{"formula": "L10 MnGa", "sg": "P4/mmm, tetragonal", "case": "(110) surface, 9.6 Å film", "xc": "DFT (r2SCAN)", "remark": "doubtful: it includes the strain energy of another functional's geometry", "specific surface energy [J/m²]": 1.23}
{"formula": "Ti2GaAl", "sg": "Pmmm", "case": "(110) surface, 6.9 Å film", "xc": "PET-OMat-S (machine-learned potential)", "specific surface energy [J/m²]": 1.52}
{"formula": "Co1 Cu2", "sg": "I4/mmm, tetragonal", "case": "(100) surface, 3.7 Å film", "xc": "DFT-PBEsol", "specific surface energy [J/m²]": 2.12}
{"formula": "Cu", "sg": "Fm-3m", "case": "(110) surface, 6.3 Å film", "xc": "DFT-PBEsol", "specific surface energy [J/m²]": 1.86, "lab value": "Cu (Fm-3m): mean surface energy 1.67 J/m² (near melting point)"}